1. Lu3GaC in Pm-3m: HSE03 calculated band gap 0.00 eV